Calculated properties

an O vacancy near the interface of SiO2 on Si(001) (model 3), 5.6 Å into the amorphous SiO2 from interface 1, at a site bonded to 2 Si by DFT-HSE06 (remark: one site in one model; one charge is only metastable; this method missed its lab check) => transition level above valence band of Si (+2/0) -0.80 eV, transition level below conduction band of Si (+2/0) 1.93 eV, transition level above valence band of amorphous SiO2 (+2/0) 2.97 eV, transition level below conduction band of amorphous SiO2 (+2/0) 4.50 eV
O-vacancy defect in a-In-Ga-Zn-O of metal composition In:Ga:Zn = 10:1:1 (atomic), 177-atom supercell, sample 3 by DFT-HSE06 (remark: a learned potential made the glass; not checked against measurements; the RPA puts such levels lower in energy; corrected for the glass's own relaxation) => transition level below conduction band (+2/0, between each charge's most stable site) -0.76 eV
substitutional defect Ru_Mo in an unsupported 2H-MoS2 sheet one monolayer thick by r2SCAN+rVV10 (remark: such values missed their lab check) => transition level above valence band (+2/+1) -0.17 eV, transition level below conduction band (+2/+1) 1.94 eV, transition level relative to the vacuum level (+2/+1) -6.33 eV, transition level above valence band (+1/0) 0.74 eV, transition level below conduction band (+1/0) 1.03 eV, transition level relative to the vacuum level (+1/0) -5.42 eV
clean molybdenum (110) surface, reaction Mo(NMe2)4 → Mo(NMe2)3* + NMe2* (Mo(NMe2)4 = tetrakis(dimethylamido)molybdenum) at a full inhibitor layer of acetylacetone (enol) (bound by Hacac → C5H7O2* + ½ H2; 3.3 per nm²), surface cell area 1.54 nm² by optB88-vdW//r2SCAN+rVV10 (remark: not checked against measurements; from a constrained structure, not a true saddle; the inhibitors move aside, over an unknown barrier) => transition-state energy (relative to the separated reactants) 4.24 eV, activation barrier (from the adsorbed state) 5.13 eV, shift of the transition-state energy by the inhibitor (inhibited less uninhibited surface, each at its best site) 8.07 eV
α-cristobalite SiO2(101) with 4.9 Q3 silanols (single Si-OH) per nm², reaction O-SiMe3* + InMe3 → O-InMe2* + SiMe4 (inhibitor's displacement; following O-H* + SiMe3(NMe2) → O-SiMe3* + HNMe2; the grafted Si is bonded to one O of the surface), 1.63 nm² supercell by transition-state theory on rev-vdW-DF2//r2SCAN+rVV10 (remark: not checked against measurements) => log10 of the rate constant of crossing the barrier in s⁻¹ (from the adsorbed state, 100 °C) -15.7, log10 of the rate constant of crossing the barrier in s⁻¹ (from the adsorbed state, 200 °C) -9.8, log10 of the rate constant of crossing the barrier in s⁻¹ (from the adsorbed state, 300 °C) -5.8, log10 of the rate constant of crossing the barrier in s⁻¹ (from the adsorbed state, 400 °C) -3.1
ferroelectric LiNbO3, substitutional sodium on the lithium site (Na(Li)), each chemical potential set to the energy per atom of the pure element by DFT-HSE06 (remark: not checked against measurements) => formation energy with Fermi level in mid gap 0.78 eV, most stable charge with Fermi level in mid gap 0.00 e, formation energy with Fermi level at valence band top (charge 0) 0.78 eV
2L-HfS2 (antiparallel, AbC AcB → AbC BaC sliding), layers pressed together at 2 GPa, registry given from bottom to top, anions as capital letters by DFT (LDA) (remark: the same calculation in r2SCAN+rVV10 missed its lab check) => width of a shear domain wall (Frenkel-Kontorova model) 3.51 nm
AbA-BcB-stacked bilayer of Janus WSSe (Se-W-S, bottom to top) on MoSe2, bottom-up stacking notation, uppercase anions, strained into a commensurate 1×1 cell by rev-vdW-DF2 (remark: not checked against measurements) => calculated band gap 1.1 eV
Ta(NH3)F5(ads) → TaF5(ads) + NH3(ads) on ε-TaN(10-11) (N termination) by rev-vdW-DF2 (remark: this method missed its lab check; the barrier may be far too high, as the path may not begin at the reactant's lowest pose) => activation barrier from the adsorbed reactant 1.33 eV
α-GaN, substitutional magnesium on the gallium site (Mg(Ga)) by DD-RSH-CAM => distance from the Mg atom to its nearest neighbour, N (charge 0) 2.00 Å, displacement of the Mg atom from the lattice site (charge 0) 0.05 Å
gaseous Si(tBu)F3, name: (tert-butyl)trifluorosilane by r2SCAN-D4//ωB97X-D3(BJ) (remark: not checked against measurements; the ion is at best metastable) => anion vertical detachment energy 1.66 eV
gas-phase electron-impact dissociative ionization CHF2CF2CH2F + e⁻ → CHF2CF2CH2⁺ (rearranged) + F + 2e⁻, parent molecule: 1,1,2,2,3-pentafluoropropane by B2GP-PLYP-D3(BJ)//ωB97X-D3(BJ) (remark: this method's mean absolute error is over its lab check's limit) => thermochemical threshold energy at 0 K 12.53 eV
wurtzite Al0.75Sc0.25N with Ca on 8.33% of the cation sites and Zr on 8.33% of the cation sites, stress-free, one quasi-random Al28Sc12Zr4Ca4N48 cell by r2SCAN+rVV10 => longitudinal sound speed along c at open circuit 8.27 km/s
CH3C(CH2)CH3(ads) → CH3C(CH2)CH2(ads) + H(ads) on Al-terminated θ-phase CuAl2(001) by rev-vdW-DF2 => C-H distance in the transition state (breaking bond) 1.62 Å, magnitude of the transition state's imaginary frequency (rigid slab) 629 cm-1, net Bader charge on the adsorbate in the transition state -0.97 e, zero-point correction to the forward barrier -0.16 eV
clean Si(001)-2×1, with its top layer of Sb, reaction In (adatom) + Sb (top layer) → In (top layer) + Sb (adatom) (incorporation of an adatom), cell area 2.36 nm² by r2SCAN+rVV10 (remark: not checked against measurements; includes a rearrangement of the surface) => incorporation energy (negative if favourable) 0.59 eV
clean ruthenium (0001) surface, reaction RuO4 → RuO3* + O* at a full inhibitor layer of 1,3-dimethylimidazol-2-ylidene (bound by IMe → C5H7N2* + ½ H2; 3.8 per nm²), supercell area 1.57 nm², p_gas = 10 Pa by transition-state theory on optB88-vdW//r2SCAN+rVV10 (remark: not checked against measurements; from a constrained structure, not a true saddle; its electronic state is in doubt; the adsorbed precursor is ionized, so this holds only at about one per cell; the inhibitors move aside, over an unknown barrier; the top may be a constrained point on the way into the layer; with estimated vibrations) => log10 of the net rate per site in s⁻¹, ignoring competing reactions (150 °C) 2.0, log10 of the net rate per site in s⁻¹, ignoring competing reactions (250 °C) 1.2, log10 of the net rate per site in s⁻¹, ignoring competing reactions (350 °C) 0.8
2H-WSe2, substitutional boron on the selenium site (B(Se)) by DD-RSH-CAM => distance from the B atom to its nearest neighbour, W (charge 0) 2.09 Å, displacement of the B atom from the lattice site (charge 0) 0.78 Å, distance from the B atom to its nearest neighbour, W (charge -1) 2.12 Å, displacement of the B atom from the lattice site (charge -1) 0.74 Å
solid Cu(S2CNMe2)2, molecular crystal, space group C2/c, 4 formula units per primitive cell by rev-vdW-DF2 (remark: this method missed its lab check on differences between like compounds; melting and decomposition are ignored; this method overstates metal-organics' vapor pressures, on average over tenfold; a very soft mode may overstate the entropy and pressure; this functional's sublimation energies depend on the pseudopotentials) => log10 of the vapor pressure in Pa (25 °C) -8.3, log10 of the vapor pressure in Pa (175 °C) 0.4, log10 of the vapor pressure in Pa (225 °C) 2.1, log10 of the vapor pressure in Pa (275 °C) 3.5, sublimation temperature at a vapor pressure of 1 Torr 498 K
a-HfO2 with a surface OH coverage of 6.7 per nm², reaction O-[C4H12NSi]* + Hf(NEtMe)4 → O-Hf(NEtMe)3* + [C4H12NSi]NEtMe (Hf(NEtMe)4 = tetrakis(ethylmethylamido)hafnium) at a full inhibitor layer of bis(dimethylamino)dimethylsilane (bound by SiMe2(NMe2)2 + H* → SiC4H12N* + C2H7N; 1.7 per nm²), supercell area 1.19 nm², p_gas = 10 Pa by transition-state theory on HSE06-D3(BJ)//r2SCAN+rVV10 (remark: not checked against measurements; a higher saddle may lie on the way; from a constrained structure, not a true saddle; one patch of a glass that a learned potential made; other bonds change too; the true top may be higher; with estimated vibrations) => log10 of the rate constant of the reaction from the adsorbed state in s⁻¹ (250 °C) -8.8
rhombohedral ZnInGaO4 [No. 160], substitutional calcium on the zinc site (Ca(Zn)), ordered approximant, 1×10²⁶ neutral defects/m³ by r2SCAN + T-matrix and Boltzmann transport (remark: this method missed its lab check; the real, disordered material conducts heat much less well) => mean phonon-defect scattering rate (0.5 THz) 0.028 ns⁻¹, mean phonon-defect scattering rate (1 THz) 0.37 ns⁻¹, mean phonon-defect scattering rate (1.5 THz) 2.5 ns⁻¹, mean phonon-defect scattering rate (2 THz) 5.5 ns⁻¹, mean phonon-defect scattering rate (3 THz) 35 ns⁻¹, mean phonon-defect scattering rate (4 THz) 13 ns⁻¹
clean copper (111) surface, reaction Hf(NMe2)4 → C8H23HfN4* + H* (by C-H scission; Hf(NMe2)4 = tetrakis(dimethylamido)hafnium) at a full inhibitor layer of trichloro(propyl)silane (bound by Si(nPr)Cl3 → SiC3H7Cl2* + Cl*; 2.0 per nm²), surface cell area 1.48 nm² by rev-vdW-DF2//r2SCAN+rVV10 (remark: not checked against measurements; the inhibitors move aside, over an unknown barrier) => reaction energy (from the separated reactants to the adsorbed products) -0.67 eV
Cu substituting for one Mo atom at a depth of 0.6 Å in Si-terminated Mo3Si(110) by r2SCAN+rVV10 on rescaled rev-vdW-DF2 geometries (remark: the same calculation in rev-vdW-DF2 missed its lab check on pure metals) => substitution energy (Cu taken from solid Cu, Mo returned to solid Mo) 0.97 eV, segregation energy (from the like site 4.1 Å deep, negative if this site is favored) -0.88 eV
O–O pair (neutral atoms, isolated), lowest-energy state found, with respect to the isolated atoms by scalar-relativistic CCSD(T) (remark: not checked against measurements) => interaction energy (0.07 Å apart) 8411.4 eV, interaction energy (0.1 Å apart) 5022.5 eV, interaction energy (0.125 Å apart) 3524.1 eV, interaction energy (0.15 Å apart) 2582.0 eV, interaction energy (0.2 Å apart) 1524.3 eV, interaction energy (0.25 Å apart) 994.1 eV
Ca-substituted wurtzite ZnO (8.33% cation-site substitution), (0001) growth plane, -1% biaxial strain, one quasi-random Zn44Ca4O48 simulation cell, free of domain walls by DFT-PBEsol (remark: not checked against measurements) => elastic constant C11 192 GPa, elastic constant C12 122 GPa, elastic constant C13 111 GPa, elastic constant C33 204 GPa, elastic constant C44 32 GPa
bare (100) face of TiN, 3-hexyne adsorbed, supercell area 1.16 nm², p_gas = 10 Pa by transition-state theory on r2SCAN+rVV10 (remark: not checked against measurements) => log10 of the equilibrium fractional coverage by the intact molecule, ignoring reactions (250 °C) -3.0
adsorbate-free Co(0001), O atom (bonded to 3 Co of the surface) of adsorbed atomic O, 1.19 nm⁻² coverage by PBEsol ΔSCF on r2SCAN+rVV10 geometries (remark: not checked against measurements) => core-level O 1s binding-energy shift (relative to O bonded to 2 H in gaseous H2O, after adding the adsorbate-free surface's work function) -5.03 eV
rutile TiO2 with 1 La for Ti and 1 Sb for Ti in 8 formula units, lowest arrangement found, stress-free, space group C2 by r2SCAN+rVV10 (remark: not checked against measurements; the rutile cell is partly reconstructed; functionals give different forms of the rutile cell) => largest displacement of O from its ideal site 0.51 Å
the reaction IrCl(CO)3* + H* → Ir(CO)3* + HCl* on Al/Ir-terminated IrAl(110) by harmonic transition-state theory on optB88-vdW//rev-vdW-DF2 (remark: the same calculation in rev-vdW-DF2 missed its lab check on barriers; an earlier saddle may be higher) => log10 of the forward rate constant in s⁻¹ (200 °C, per site at unit coverages) 4.2, log10 of the forward rate constant in s⁻¹ (300 °C, per site at unit coverages) 5.9, log10 of the forward rate constant in s⁻¹ (400 °C, per site at unit coverages) 7.1, log10 of the backward rate constant in s⁻¹ (300 °C, per site at unit coverages) 10.5
two-atom system of uncharged Ne and V in free space, collision: head-on, energy: CM frame, electronic state: lowest found by scalar-relativistic PBE0 (remark: not checked against measurements) => distance of closest approach (at 1 eV) 1.844 Å, distance of closest approach (at 3 eV) 1.604 Å, distance of closest approach (at 10 eV) 1.347 Å, distance of closest approach (at 30 eV) 1.102 Å, distance of closest approach (at 100 eV) 0.810 Å, distance of closest approach (at 300 eV) 0.587 Å
a-Al2O3 with a surface OH coverage of 7.2 per nm², MoO2Cl2 adsorbed on a full inhibitor layer of (dimethylamino)trimethylsilane (bound by SiMe3(NMe2) + H* → SiC3H9* + C2H7N; 2.7 per nm²), surface cell area 1.11 nm² by transition-state theory on rev-vdW-DF2//r2SCAN+rVV10 (remark: not checked against measurements; one patch of a glass that a learned potential made; the slab has a lower form; with estimated vibrations) => log10 of the rate constant of molecular desorption in s⁻¹ (250 °C) 12.9
supported Ru_6 cluster on bare RuO2(110), lowest-lying isomer found, unreacted with the support by DFT-PBEsol (remark: the same calculation in r2SCAN+rVV10 missed its lab check; the slab's magnetism may be an artefact) => binding energy per atom against isolated adatoms (positive if bound) 1.44 eV, energy to detach one atom as an isolated adatom 2.09 eV, energy per atom relative to the bulk metal 1.63 eV, binding energy per atom against free atoms (positive if bound) 6.14 eV
a-In-Zn-O with an In:Zn atomic ratio of 1:3 by DFT-r2SCAN (remark: a learned potential made the glass) => share of In atoms with coordination number 4 4 %, share of In atoms with coordination number 5 50 %, share of In atoms with coordination number 6 46 %